monolayer WS2 on W(111) by r2SCAN+rVV10 with HSE06 band edges (remark: the sheet didn't stay whole; this method failed a lab check: a barrier's change between two contacts, against spectra) => electron barrier height 0.737 eV, hole barrier height 1.33 eV
AuCu3 on AlN(0001) by r2SCAN with HSE06 band edges (remark: this method failed its lab check) => electron barrier height 2.53 eV, hole barrier height 3.08 eV
amorphous Hf<sub>2</sub>Y<sub>2</sub>O<sub>7</sub>/GaN by r2SCAN with hybrid band edges (remark: a learned potential made the glass; this method failed a lab check: barrier for electrons) => conduction band discontinuity (Hf<sub>2</sub>Y<sub>2</sub>O<sub>7</sub> minus GaN) 1.725 eV
Fm-3m Rh(110) on F-43m BAs(110) by r2SCAN+rVV10 with HSE06 band edges (remark: this method failed a lab check: a barrier's change between two metals on one substrate) => electron barrier height 1.46 eV, hole barrier height 0.30 eV